Calculated properties

Re_W substitutional defect in amorphous Ta40W35Si25, mean over sites by RPBE on r2SCAN geometries (remark: not checked against measurements; a learned potential made the glass; only 2 sites gave a value) -> energy of substitution with Re and W chemical potentials taken from the bulk elements -0.38 eV
the reaction Ta(cyclo[CCHCHCHCH])(CO)4* → Ta(CO)4* + cyclo[CCHCHCHCH]* on N-terminated ε-TaN(10-11) by r2SCAN+rVV10//rev-vdW-DF2 (remark: this method puts whole depositions too far uphill; an adsorbate's ring lies on the surface, and has nearly left its metal) -> ΔE_rxn (species adsorbed separately) -1.45 eV
single O atom inserted into amorphous W2N, in one cell, at the highest saddle of the easiest endless path, with nearby atoms W 1.96, W 2.03, W 2.05 Å away, without zero-point energy by PBEsol on rescaled r2SCAN geometries (remark: not checked against measurements; a cell of the glass isn't fully settled; the settled glass's own saddles weren't calculated, which makes the barrier unsure; one hop may have a higher saddle; for H in metallic glasses such barriers are mostly above the measured ones; a learned potential made the glass) -> permeation activation energy (per atom, referenced to gas-phase triplet O2) -0.99 eV
amorphous In-Ga-Zn oxide (In:Ga:Zn = 1:3:6), defect-free by LAK on r2SCAN geometries (remark: such values missed their lab check; a learned potential made the glass) -> mean size of the quadrupole coupling C_Q of ⁶⁷Zn, highest of 8 quenched samples 25.0 MHz, 1σ scatter of the mean quadrupole coupling constant magnitude C_Q of ⁶⁷Zn over 8 quenched samples 1.4 MHz, mean size of the quadrupole coupling C_Q of ⁷¹Ga, mean over 8 quenched samples 16.2 MHz, mean size of the quadrupole coupling C_Q of ⁷¹Ga, lowest of 8 quenched samples 14.1 MHz, mean size of the quadrupole coupling C_Q of ⁷¹Ga, highest of 8 quenched samples 19.0 MHz, 1σ spread in mean magnitude of C_Q for ⁷¹Ga between 8 independently quenched samples 2.0 MHz